At the r²SCAN+rVV10 level, a shorted capacitor of polar (Pca21) Hf0.5Zr0.5O2 (001) between Mo(110) electrodes (8 cation planes thick, ordered alloy, bcc Mo strained to fit the film, abrupt single-domain model, polarization counted from cubic fluorite, with Ru in place of the metal of the electrode's first plane at its top interface) (remark: not checked against measurements; an electrode reconstructed) shows a difference between the polarities in the two interfaces' mean electron barrier (polarized up minus down) of 0.48 eV, an energy difference between the polarities (polarized up minus down) of -0.76 J/m² and a voltage on the top electrode that makes both polarities equally stable (to first order) of 0.67 V. According to PBEsol on r²SCAN+rVV10 geometries, a wurtzite Al0.67Sc0.33N(0001) thin-film capacitor with its top and bottom W(110) electrodes shorted together (8 cation planes thick, ordered alloy with zigzag chains of the rarer cation, bcc W strained to fit the film, abrupt single-domain model, with 1/3 N removed for each outermost cation at its top interface) (remark: not checked against measurements) has a difference between the polarities in the two interfaces' mean electron barrier (polarized up minus down) of -0.15 eV and an energy difference between the polarities (polarized up minus down) of 0.49 J/m². At the LDA on r²SCAN+rVV10 geometries level, a shorted metal-ferroelectric-metal structure of Pca2_1 ZrO2(111) with Ru(0001) as top and bottom electrodes (6 cation planes thick, hcp Ru strained to fit the film, abrupt single-domain model, polarization counted from cubic fluorite, with 1 O added for each outermost cation at its top interface) (remark: not checked against measurements) shows a difference between the polarities in the two interfaces' mean electron barrier (polarized up minus down) of -0.28 eV and an energy difference between the polarities (polarized up minus down) of -0.43 J/m². According to TASK on r²SCAN+rVV10 geometries, a shorted metal-ferroelectric-metal structure of Pca2_1 Hf0.5Zr0.5O2(111) with Ru(0001) as top and bottom electrodes (6 cation planes thick, ordered alloy, hcp Ru strained to fit the film, abrupt single-domain model, polarization counted from cubic fluorite, with Pt in place of the metal of the electrode's first plane at its top interface) (remark: not checked against measurements) has a difference between the polarities in the two interfaces' mean electron barrier (polarized up minus down) of -0.27 eV.